Computed values

1. Zn2AuBaGe (No. 107): r2SCAN volume 22.0 A^3/atom
2. Zr2Se (No. 194): r2SCAN with the coupling to phonons linear specific heat coefficient γel (r2SCAN, incl. any SOC correction) 4.65 mJ/(mol K²)
3. Fe17Ho2C3 (No. 166): r2SCAN+DMFT at 600 K with a fixed double counting, paramagnetic, with an assumed rate for phonons dc resistivity ρ at T = 600 K (DMFT) 103 uOhm cm, DFT+DMFT thermopower S(600 K) -1.9 μV K⁻¹
4. V3Ta2Ge (No. 194): r2SCAN rms group velocity of electrons at the Fermi energy 2.25 10⁵ m/s, plasma frequency for light polarized along a 2.84 eV, plasma energy along the b direction 2.84 eV, intraband plasma frequency for c-axis polarisation 3.66 eV